MVS gives intermetallic TiMnFePt (#47) (+1.2% uniaxial strain along [001]) (remark: doubtful) a density of states within about 0.2 eV of the Fermi level of 0.526 states/eV per atom, a mean Fermi velocity of 2.992 10⁵ m/s, a spin polarisation near the Fermi level of -75.81 % and a largest spin moment on one atom of 3.463 μB.

HSE12 predicts that rock-salt mercury selenide (#225) (started as rocksalt) has a density of states within about 0.2 eV of the Fermi level of 0.367 states/eV per atom and a mean Fermi velocity of 6.628 10⁵ m/s.

r2SCAN+SOC gives cobalt aluminum silicide (Co2Al2Si) (#164) a density of states within about 0.2 eV of the Fermi level of 0.589 states/eV per atom.

r²SCAN gives Nb3Ru4Al (R-3m) (on the lattice of Nb3Ru4In) (remark: doubtful: the average over energy may be far from the value at the Fermi level itself, and can even change the other way) a density of states within about 0.2 eV of the Fermi level of 0.994 states/eV per atom.

WC predicts that antiperovskite Ni3GaC has a density of states within about 0.2 eV of the Fermi level of 0.455 states/eV per atom.

rMGGAC predicts that AuSbSe (#12) (on the lattice of AuSbTe) has a density of states within about 0.2 eV of the Fermi level of 0.183 states/eV per atom.

PBEsol+SOC gives Ce2NOCl (#156) a density of states within about 0.2 eV of the Fermi level of 2.187 states/eV per atom, a largest spin moment on one atom of 0.869 μB and a largest orbital moment on one atom, in size of 0.611 μB.

SCAN gives Ba2IrS6 (Fm-3m) a density of states within about 0.2 eV of the Fermi level of 1.171 states/eV per atom.